Simulation summary

| Compound | Space group | System | Theory | Result |
|---|---|---|---|---|
| HfW | Pm-3m | +0.8% biaxial strain in the (110) plane | PBEsol | density 16.70 g/cm^3; average nearest-neighbor distance ⟨dNN⟩ 2.845 Å; shortest Hf nearest-neighbour distance 2.845 Å; longest Hf–neighbour distance in the first coordination sphere 2.876 Å; strain component in the direction normal to (110) -0.803 % |
| orthorhombic NiPb2 | Pnnm | lattice fixed to that of NiSb2 | PBE | N(E) within ~0.2 eV of EF 0.540 states/eV per atom; direction-averaged Drude plasma frequency 6.002 eV; bulk resistivity × MFP, directional mean 10.15 10⁻¹⁶ Ω m² |
| monoclinic ordered Ga0.5Al0.5As | Cm | under biaxial strain of +2% in the (001) plane | PBEsol+D3(BJ) | mh* (harmonic average over directions) 0.160 m0 |
| hexagonal AlAsBN | P-6m2 | - | PBE0@PBE | calculated lowest direct band-gap energy E_dir 1.557 eV |